r²SCAN+U+rVV10 predicts that trigonal Ti2SnO6 (P-31m, no. 162) has a density ρ of 5.35 g cm⁻³ and an energy relative to the most stable decomposition products of 41 meV/atom.
r2SCAN gives a (110)-oriented surface of orthorhombic BaCuSn2 (Cmcm, no. 63) a surface energy per unit area of 0.6 J/m2.
r2SCAN predicts that orthorhombic YMoFe11 (Imm2, no. 44) has a modulus of elasticity in shear of 78 GPa and a modulus of elasticity of 198 GPa.
r2SCAN gives orthorhombic La3AlO6 (Cmc21, no. 36) a density ρ of 5.76 g cm⁻³, an energy relative to the most stable decomposition products of 23 meV/atom and an atomisation energy per atom of 6.87 eV/atom.